Formula & Symmetry & Functional & Result \\
\hline
Ca$_2$InSbAs & P2$_1$/m, No. 11 & r2SCAN+rVV10 & field gradient Vzz (In) -4.94 ×10²¹ V/m²; field gradient's asymmetry (In) 0.42; quadrupole coupling size (In) 92.1 MHz; highest NQR line (In) 15.1 MHz; field gradient Vzz (Sb) -30.3 ×10²¹ V/m²; field gradient's asymmetry (Sb) 0.53 \\
Sr2Mn2O5 & Cmmm & r2SCAN+U & field gradient Vzz (Sr) 5.30 ×10²¹ V/m²; field gradient's asymmetry (Sr) 0.37; quadrupole coupling size (Sr) 39.1 MHz; highest NQR line (Sr) 6.45 MHz \\